DFT results

We ran revPBE on NdB6 (space group Pm-3m) (remark: 4f levels left out) and found that its theoretical bandgap is 0.00 eV. When rock-salt BaS (space group Fm-3m) is calculated with DFT-PBE, the theoretical bandgap is 2.24 eV. When it is measured, the band gap is 4.0 eV.